Compound & Space group & Method & Result \\
\hline
Pr6Fe13Pb & I4/mcm & r2SCAN & Pr 5d PDOS at E_F (states/eV/Pr atom) 0.80; Fe 3d PDOS at E_F (states/eV/Fe atom) 0.48; Pb 6s PDOS at E_F (states/eV/Pb atom) 0.026; Pb 6p PDOS at E_F (states/eV/Pb atom) 0.29 \\
SrYSi3 & Cmcm & r2SCAN & Sr 4d PDOS at E_F (states/eV/Sr atom) 0.66; Y 4d PDOS at E_F (states/eV/Y atom) 0.56; Si 3p PDOS at E_F (states/eV/Si atom) 0.28 \\
Sn3AsSCl & P21/m & r²SCAN+rVV10 & Sn 5s PDOS at E_F (states/eV/Sn atom) 0.002; Sn 5p PDOS at E_F (states/eV/Sn atom) 0.007; As 4s PDOS at E_F (states/eV/As atom) 0.002; As 4p PDOS at E_F (states/eV/As atom) 0.003; S 3p PDOS at E_F (states/eV/S atom) 0.002; Cl 3p PDOS at E_F (states/eV/Cl atom) 0.00 \\
Pt3In5Sn & C2/c & r2SCAN & Pt 5d PDOS at E_F (states/eV/Pt atom) 0.19; In 5s PDOS at E_F (states/eV/In atom) 0.068; In 5p PDOS at E_F (states/eV/In atom) 0.31; Sn 5s PDOS at E_F (states/eV/Sn atom) 0.058; Sn 5p PDOS at E_F (states/eV/Sn atom) 0.34 \\
BaYbMgAs2 & Cmc21 & r²SCAN+rVV10 & Ba 5d PDOS at E_F (states/eV/Ba atom) 0.015; Yb 5d PDOS at E_F (states/eV/Yb atom) 0.010; Yb 4f PDOS at E_F (states/eV/Yb atom) 1.43; As 4s PDOS at E_F (states/eV/As atom) 0.00; As 4p PDOS at E_F (states/eV/As atom) 0.009 \\
SrMg2Au2Ge2 & R-3m & r2SCAN & Sr 4d PDOS at E_F (states/eV/Sr atom) 0.45; Au 5d PDOS at E_F (states/eV/Au atom) 0.072; Ge 4s PDOS at E_F (states/eV/Ge atom) 0.019; Ge 4p PDOS at E_F (states/eV/Ge atom) 0.41 \\
LaPt3Au2 & P6/mmm & r2SCAN & La 5d PDOS at E_F (states/eV/La atom) 0.39; La 4f PDOS at E_F (states/eV/La atom) 0.050; Pt 5d PDOS at E_F (states/eV/Pt atom) 0.43; Au 5d PDOS at E_F (states/eV/Au atom) 0.083 \\
Ta4FeCu & P4/mcc & r2SCAN & Ta 5d PDOS at E_F (states/eV/Ta atom) 0.79; Fe 3d PDOS at E_F (states/eV/Fe atom) 0.53; Cu 3d PDOS at E_F (states/eV/Cu atom) 0.16 \\
Th4Pd10In21 & C2/m & r2SCAN & Th 6d PDOS at E_F (states/eV/Th atom) 0.58; Th 5f PDOS at E_F (states/eV/Th atom) 0.21; Pd 4d PDOS at E_F (states/eV/Pd atom) 0.15; In 5s PDOS at E_F (states/eV/In atom) 0.046; In 5p PDOS at E_F (states/eV/In atom) 0.19 \\
FePt12Cu3 & P4/mmm & r2SCAN & Fe 3d PDOS at E_F (states/eV/Fe atom) 0.81; Pt 5d PDOS at E_F (states/eV/Pt atom) 0.83; Cu 3d PDOS at E_F (states/eV/Cu atom) 0.34 \\
RhCu4Zn5 & P4/mmm & r2SCAN & Rh 4d PDOS at E_F (states/eV/Rh atom) 0.45; Cu 3d PDOS at E_F (states/eV/Cu atom) 0.068; Zn 3d PDOS at E_F (states/eV/Zn atom) 0.009 \\
TiMo2 & Fmmm & r2SCAN & Ti 3d PDOS at E_F (states/eV/Ti atom) 1.28; Mo 4d PDOS at E_F (states/eV/Mo atom) 0.59 \\